Computed values

| formula | symmetry | method | median optical transition energy [eV] |
|---|---|---|---|
| MgCd3Se2Te2 | Cmm2 | HSE06+BSE | 4.354 |